amorphous InGaZnO4 of low density (5.24 g/cm³), O atom (bonded to 3 In and 1 Zn; 3.35 Å from the defect) at interstitial H (charge +1; as a hydroxyl; nearest metals Zn at 2.4 Å, Zn at 2.5 Å, In at 2.7 Å, Ga at 3.5 Å and In at 3.6 Å) by r2SCAN meta-GGA (remark: such values missed their lab check; a learned potential made the glass) => quadrupole coupling C_Q of ¹⁷O 2.37 MHz, field-gradient asymmetry η 0.62
amorphous SiO2 with 4.1 Si-CH3 per nm², N atom (bonded to 3 C; one of 2 alike) of intact adsorbed 1,3-dimethylimidazol-2-ylidene, coverage 0.69 per nm² by r2SCAN ΔSCF on r2SCAN+rVV10 geometries (remark: its lab check passed, but had no case like this; one small patch, and a learned potential made the glass) => core-level N 1s binding energy (from the vacuum level of the adsorbate-free surface, calibrated to one measured line) 406.55 eV